First-principles data

Q: What does SG4 give for I substituting for Se (site 5 of 5) in Mg2Cd4Se5Te (P1) (1 in 20)?
A: The computed width of the largest electronic gap close to E_F is 0.812 eV and the computed ε(lowest unoccupied) − ε(highest occupied) is 0.000 eV.

Q: What does HSE06 give for a neutral S-on-Ag antisite defect (S_Ag) in trigonal YAgS2 (P3m1) (36 atoms/cell) (remark: doubtful: a label or description may not fit the structure that was computed)?
A: The computed width of the largest electronic gap close to E_F is 2.498 eV, the computed ε(lowest unoccupied) − ε(highest occupied) is 0.398 eV, the total spin moment per cell is 1 μ_B and the maximum site-projected spin moment is 0.209 μ_B.

Task: estimate the HSE06 result for a neutral O vacancy (site 8 of 8) in HfSn3O8 (Cm) (36-atom cell).
Answer: computed width of the largest electronic gap close to E_F 2.051 eV and computed ε(lowest unoccupied) − ε(highest occupied) 2.051 eV

Q: What does LDA+U give for Ni substituting for S in SO3 (P21/c) (1 in 8)?
A: The computed width of the largest electronic gap close to E_F is 3.781 eV and the computed ε(lowest unoccupied) − ε(highest occupied) is 0.761 eV.